First-principles data

crystal, theory, remark, "adsorption Gibbs free energy ΔG_ads(T, p) at T = 200 °C and p = 10 Pa, harmonic approximation [eV]", "adsorption Gibbs free energy ΔG_ads(T, p) at T = 300 °C and p = 10 Pa, harmonic approximation [eV]", "adsorption Gibbs free energy ΔG_ads(T, p) at T = 400 °C and p = 10 Pa, harmonic approximation [eV]"
H₂* on Ni(111), rev-vdW-DF2, this method missed its lab check on binding energies, 0.66, 0.85, 1.03
CH₃F* on Mo(321), optB88-vdW//rev-vdW-DF2, the same calculation in rev-vdW-DF2 missed its lab check on binding energies, 0.51, 0.71, 0.91